DFT results

Q: What does r2SCAN+rVV10//rev-vdW-DF2 give for the dissociative step C₂H₂* → 2 CH* on the Si-terminated Mo₃Si(110) slab precovered to 11.8 N nm⁻² (slab cell with a surface area of 1.35 nm²) (remark: not checked against measurements; the surface itself rearranges; the layer rearranges into a higher form than its reference, and a lower one may exist; the layer has a lower arrangement that the search missed; may include a further rebuilding of the surface)?
A: The reaction energy with each species adsorbed separately is -1.29 eV.

Task: estimate the PBE0-D3(BJ) on r2SCAN+rVV10 geometries result for the reaction Te-O + H2O → Te-OH + H-O of one molecule with one Te-O bond in non-crystalline TeO₂ (at a typical Te–O–Te linkage of 132°, breaking bond 2.13 Å, target Te bonded to 4 O, leaving O to 2 Te) (remark: the same calculation in r2SCAN+rVV10 missed its lab check on reaction energies; a learned potential made the glass; other bonds change too).
Answer: ΔE_rxn (vs. free molecule + empty glass, negative = favourable) -0.05 eV

Q: What does r2SCAN+rVV10//rev-vdW-DF2 give for RuH(PF₃)₂(ads) → RuH(PF₃)(ads) + PF₃(ads) on mixed-terminated (Al/Ru) RuAl(110) (remark: this method puts whole depositions too far uphill; a ligand is bound by another atom than usual; the slab's lower magnetic state isn't used)?
A: The reaction energy with each species adsorbed separately is -0.77 eV.

Q: What does optB88-vdW//rev-vdW-DF2 give for the bond-breaking step HCOOH* → HCO* + OH* on Ru(10-15) with a pre-adsorbed PhEt layer of 1.8 nm⁻² (1.69 nm² cell, PhEt: ethylbenzene) (remark: not checked against measurements; an adsorbed state may be short-lived)?
A: The reaction energy with each species adsorbed separately is -0.76 eV.

Task: estimate the optB88-vdW//rev-vdW-DF2 result for the reaction TaCl* → Ta* + Cl* on Al-terminated Al3Ta(110) precovered with 2.9 I per nm² (1.4 nm² cell) (remark: this method puts whole depositions too far uphill; an adsorbed state may be short-lived).
Answer: reaction energy with each species adsorbed separately 0.11 eV

Q: What does r2SCAN+rVV10//rev-vdW-DF2 give for the reaction Al(EtCp)Cl2* → Al(EtCp)Cl* + Cl* on Al-terminated Ni2Al3(10-11) (remark: this method puts whole depositions too far uphill)?
A: The reaction energy with each species adsorbed separately is -0.15 eV.

Task: estimate the optB88-vdW//rev-vdW-DF2 result for the Zr(C₂H₅)F₃* → Zr(C₂H₄)F₃* + H* step on Al-terminated D0₂₃-ZrAl₃(110) (remark: this method puts whole depositions too far uphill).
Answer: reaction energy with each species adsorbed separately 0.04 eV

Q: What does rev-vdW-DF2//r2SCAN+rVV10 give for the reaction O-H* + O-TiCl3* → (O)2TiCl2* + HCl (later ligand exchange; following O-H* + TiCl4 → O-TiCl3* + HCl; the grafted Ti is bonded to one O and two OH of the surface) on hydroxylated hexagonal La2O3(0001), with 10.0 OH per nm² (1.20 nm² cell) (remark: not checked against measurements)?
A: The reaction energy ΔEr to the isolated products is 1.28 eV.

Task: estimate the rev-vdW-DF2//r2SCAN+rVV10 result for the etch step *Ga + *NH2 + HI(g) → *Ga-I + NH3(g) (HI turning NH2 into NH3) on NH₂/H-terminated GaN(10-10) (one NH₂ per surface Ga, one H per surface N) (A_cell = 0.99 nm²) (remark: not checked against measurements).
Answer: energy of reaction for infinitely separated reactants and products -0.98 eV and reaction energy ΔE at the most favourable site found (isolated reactants to isolated products) -1.08 eV

Task: estimate the rev-vdW-DF2 result for the fragmentation of adsorbed SiBr₂CH₃ into CH₃ and SiBr₂ adspecies on Si-terminated Mo₅Si₃(110) (remark: not checked against measurements).
Answer: reaction energy with each species adsorbed separately -0.17 eV

Q: What does optB88-vdW//rev-vdW-DF2 give for the reaction Cu(dmap)2* + H* → Cu(dmap)* + Hdmap* on Al/Cu-terminated η2-CuAl(001) (axes b < c < a) (Hdmap: 1-dimethylamino-2-propanol, dmap: 1-dimethylamino-2-propoxide) (remark: this method puts whole depositions too far uphill)?
A: The reaction energy with each species adsorbed separately is 0.58 eV.

Q: What does RPBE//rev-vdW-DF2 give for the reaction CH₃OH* → CH₃O* + H* on Rh(111) precovered with 1.3 hfac per nm² (1.57 nm² cell, hfac: hexafluoroacetylacetonate) (remark: not checked against measurements)?
A: The reaction energy with each species adsorbed separately is 0.26 eV.